Relaxed structures from a DFT study of the reaction SiH2Cl2* → SiHCl2* + H* on Ru/Si-terminated CsCl-type RuSi(110) precovered with 7.2 Cl per nm²

They can include metastable forms and reference structures, such as a clean host or a free molecule. Learned potentials proposed many of the starting structures, and made any amorphous part.

A slab (Cl7Ru32Si32), relaxed in rev-vdW-DF2 with the first 32 atoms held:
71
Lattice="10.1525 0 0 -3.3842 9.5719 0 0 0 22.5" pbc="T T F"
Ru 0.846 1.196 6
Si 3.384 1.196 6
Ru 5.922 1.196 6
Si 8.46 1.196 6
Si 0 3.59 6
Ru 2.538 3.59 6
Si 5.076 3.59 6
Ru 7.614 3.59 6
Ru -0.846 5.982 6
Si 1.692 5.982 6
Ru 4.23 5.982 6
Si 6.768 5.982 6
Si -1.692 8.375 6
Ru 0.846 8.375 6
Si 3.384 8.375 6
Ru 5.922 8.375 6
Si 0 0 8.072
Ru 2.538 0 8.072
Si 5.076 0 8.072
Ru 7.614 0 8.072
Ru -0.846 2.393 8.072
Si 1.692 2.393 8.072
Ru 4.23 2.393 8.072
Si 6.768 2.393 8.072
Si -1.692 4.786 8.072
Ru 0.846 4.786 8.072
Si 3.384 4.786 8.072
Ru 5.922 4.786 8.072
Ru -2.538 7.179 8.072
Si 0 7.179 8.072
Ru 2.538 7.179 8.072
Si 5.076 7.179 8.072
Ru 0.826 8.381 10.015
Ru 0.806 1.192 10.08
Ru 5.947 1.236 10.055
Ru 2.521 3.565 10.114
Ru 7.647 3.582 10.14
Ru 4.228 5.945 10.068
Ru -0.839 5.965 10.055
Si -1.681 8.376 10.142
Ru 5.882 8.36 10.096
Si 3.42 1.182 10.207
Si 8.452 1.194 10.222
Si 0.008 3.586 10.232
Si 5.075 3.577 10.215
Si 1.677 5.994 10.152
Si 6.773 5.96 10.175
Si 3.348 8.415 10.167
Ru 0.896 4.825 12.144
Ru -2.484 7.177 12.06
Ru 2.509 7.228 12.052
Ru -0.831 9.522 12.1
Si -0.001 0.03 12.216
Ru 4.264 2.317 12.171
Si 6.731 2.301 12.204
Ru -0.816 2.375 12.239
Si 3.4 4.826 12.166
Ru 5.879 4.852 12.163
Ru 4.153 9.542 12.162
Si 8.43 4.766 12.32
Si 5.092 7.144 12.268
Si 0.034 7.201 12.33
Si 1.722 2.453 12.398
Si 5.036 0.013 12.849
Cl -2.333 8.957 14.185
Cl 2.878 2.574 14.347
Cl 7.182 4.881 14.317
Cl 0.48 6.112 14.334
Cl 4.614 8.082 14.263
Cl 9.33 2.311 14.594
Cl 1.6 9.444 14.948
